Calculated properties

ZnPtSc<sub>2</sub> (P4/mmm, #123); DFT (r2SCAN); interband ε2 (3 eV): 8.0; interband ε2 (5 eV): 12
platinum monoboride (P-3m1, #164); DFT (r2SCAN); interband ε2 (0.5 eV): 6.3; interband ε2 (0.75 eV): 21; interband ε2 (1 eV): 30; interband ε2 (1.25 eV): 20; interband ε2 (1.5 eV): 19; interband ε2 (2 eV): 26
AgSc<sub>2</sub>YO (P4/mmm, #123); DFT (r2SCAN); interband ε2 (3 eV): 7.5; interband ε2 (5 eV): 7.3
Ga<sub>4</sub>Ru<sub>2</sub>Y<sub>3</sub> (C2/m, #12); DFT (r2SCAN); interband ε2 (0.5 eV): 70; interband ε2 (0.75 eV): 52; interband ε2 (1 eV): 41; interband ε2 (1.25 eV): 29; interband ε2 (1.5 eV): 22; interband ε2 (2 eV): 17
ZnRh<sub>5</sub>Ti<sub>4</sub> (P4/mmm, #123); DFT (r2SCAN); interband ε2 (3 eV): 22; interband ε2 (5 eV): 12
Ag9Au2Zn (P4/mmm); DFT (r2SCAN); interband ε2 (3 eV): 2.2; interband ε2 (5 eV): 4.1
ScPa<sub>2</sub>B<sub>6</sub>C<sub>3</sub> (P6/mmm, #191); DFT (r2SCAN); interband ε2 (3 eV): 12; interband ε2 (5 eV): 8.4
Pd<sub>3</sub>RhCa<sub>2</sub>As<sub>4</sub> (P-4m2, #115); DFT (r2SCAN); interband ε2 (0.5 eV): 73; interband ε2 (0.75 eV): 49; interband ε2 (1 eV): 34; interband ε2 (1.25 eV): 24; interband ε2 (1.5 eV): 20; interband ε2 (2 eV): 10
In<sub>6</sub>Ag<sub>4</sub>Sr (P-6m2, #187); DFT (r2SCAN); interband ε2 (0.5 eV): 158; interband ε2 (0.75 eV): 100; interband ε2 (1 eV): 64; interband ε2 (1.25 eV): 42; interband ε2 (1.5 eV): 30; interband ε2 (2 eV): 20
Cr<sub>3</sub>Si<sub>4</sub> (I4/mmm, #139); DFT (r2SCAN); interband ε2 (3 eV): 15; interband ε2 (5 eV): 21
Ti<sub>5</sub>Y (P-62m, #189); DFT (r2SCAN); interband ε2 (0.5 eV): 64; interband ε2 (0.75 eV): 55; interband ε2 (1 eV): 43; interband ε2 (1.25 eV): 32; interband ε2 (1.5 eV): 27; interband ε2 (2 eV): 28
BiBa<sub>2</sub>TeO<sub>6</sub> (Fm-3m, #225); DFT (r2SCAN); interband ε2 (3 eV): 3.7; interband ε2 (5 eV): 3.5
AlSr<sub>2</sub>Ge<sub>2</sub> (C2/m, #12); DFT (r2SCAN); interband ε2 (0.5 eV): 38; interband ε2 (0.75 eV): 25; interband ε2 (1 eV): 12; interband ε2 (1.25 eV): 8.3; interband ε2 (1.5 eV): 7.1; interband ε2 (2 eV): 13
Ga<sub>6</sub>Cu<sub>4</sub>Ca (P-6m2, #187); DFT (r2SCAN); interband ε2 (0.5 eV): 148; interband ε2 (0.75 eV): 75; interband ε2 (1 eV): 64; interband ε2 (1.25 eV): 49; interband ε2 (1.5 eV): 38; interband ε2 (2 eV): 24
Nb5ZnB2 (I4/mcm); DFT (r2SCAN); interband ε2 (0.5 eV): 79; interband ε2 (0.75 eV): 52; interband ε2 (1 eV): 34; interband ε2 (1.25 eV): 32; interband ε2 (1.5 eV): 29; interband ε2 (2 eV): 23
distrontium iridium tetroxide (I4<sub>1</sub>/acd, #142); DFT (r2SCAN); interband ε2 (3 eV): 3.2; interband ε2 (5 eV): 3.1
VMgGe (P4/nmm, #129); DFT (r2SCAN); interband ε2 (3 eV): 15; interband ε2 (5 eV): 9.2
Pt<sub>2</sub>Mo (Cmcm, #63); DFT (r2SCAN); interband ε2 (0.5 eV): 51; interband ε2 (0.75 eV): 45; interband ε2 (1 eV): 41; interband ε2 (1.25 eV): 40; interband ε2 (1.5 eV): 38; interband ε2 (2 eV): 34
CaHfSb (P4/nmm); r²SCAN+rVV10; interband ε2 (0.5 eV): 0.50; interband ε2 (0.75 eV): 5.5; interband ε2 (1 eV): 11; interband ε2 (1.25 eV): 17; interband ε2 (1.5 eV): 17; interband ε2 (2 eV): 11
CdPd<sub>2</sub>Yb<sub>2</sub> (P4/mbm, #127); DFT (r2SCAN); interband ε2 (3 eV): 6.9; interband ε2 (5 eV): 4.3
Ni<sub>2</sub>La<sub>3</sub> (R-3c, #167); DFT (r2SCAN); interband ε2 (3 eV): 14; interband ε2 (5 eV): 4.8
Y<sub>3</sub>Sr (P-6m2, #187); DFT (r2SCAN); interband ε2 (3 eV): 7.5; interband ε2 (5 eV): 2.8
Ni<sub>2</sub>Mg<sub>3</sub>Y<sub>2</sub> (C2/m, #12); DFT (r2SCAN); interband ε2 (0.5 eV): 94; interband ε2 (0.75 eV): 56; interband ε2 (1 eV): 36; interband ε2 (1.25 eV): 24; interband ε2 (1.5 eV): 20; interband ε2 (2 eV): 13
CuTaHf (P4/nmm, #129); DFT (r2SCAN); interband ε2 (3 eV): 16; interband ε2 (5 eV): 10